Crystal  Symmetry  System  Method  Remark  Surface energy σ [J m-2]
Sc5AsSe5(100) surface  C2/m  d_slab = 11.4 Å  hybrid DFT (HSE06)  doubtful: it includes the strain energy of another functional's geometry  1.3
Al6MnSi2(10-10) surface  P-62m  d_slab = 5.9 Å  optB86b-vdW  doubtful: it includes the strain energy of another functional's geometry  1.1
CuScGe(10-10) surface  P-62m  d_slab = 11.1 Å  r2SCAN+SOC  doubtful: it includes the strain energy of another functional's geometry  1.8
Ga6Zr10N(11-20) surface  P-31m  d_slab = 8.1 Å  DFT (PBEsol)  -  2.0
PdHf2P2(11-20) surface  P63/mmc  d_slab = 7.8 Å  r2SCAN+SOC  doubtful: it includes the strain energy of another functional's geometry  1.4
AlPdMg2(0001) surface  P63/mmc  d_slab = 12.9 Å  r2SCAN+SOC  doubtful: it includes the strain energy of another functional's geometry  0.8
IrBaSbO6(11-20) surface  P312  d_slab = 10.6 Å  BLYP  doubtful: it includes the strain energy of another functional's geometry  0.7
GaVO2(11-20) surface  R-3m  d_slab = 5.5 Å  DFT (PBEsol)  -  1.1
AlFe2W(110) surface  P4/mmm  d_slab = 16.1 Å  EAM (force field)  -  2.0
AlSc2Y(110) surface  P4mm  d_slab = 4.7 Å  DFT (r2SCAN)  -  1.1
AlPt6Mg5(001) surface  Immm  d_slab = 18.7 Å  DFT (r2SCAN)  -  1.5
Sc2S3(010) surface  C2/c  d_slab = 16.3 Å  WC  doubtful: it includes the strain energy of another functional's geometry  0.5
Ga2ZnAg4Ca(10-10) surface  R-3m  d_slab = 6.4 Å  hybrid DFT (HSE06)  doubtful: it includes the strain energy of another functional's geometry  0.8
CdTe(010) surface  Pbca  d_slab = 13.8 Å  hybrid DFT (HSE06)  -  0.1
AuCuO2(10-10) surface  P63/mmc  d_slab = 12.9 Å  DFT (PBEsol)  doubtful  0.4
Ti6Ni2N  C2/m  (100) surface, 5.0 Å film  DFT-LDA  doubtful: it includes the strain energy of another functional's geometry  2.7